Calculated properties

crystal & system & theory & remark & vertical ionization energy [eV] & adiabatic ionization energy [eV] & vertical electron affinity [eV] & adiabatic electron affinity [eV] & anion vertical detachment energy [eV] \\
\hline
gaseous Y(OH)(OEt)2 & name: diethoxo(hydroxo)yttrium & ωB97M-V//ωB97X-D3(BJ) & not checked against measurements & 9.39 & 8.59 & 0.07 & 0.31 & 0.51 \\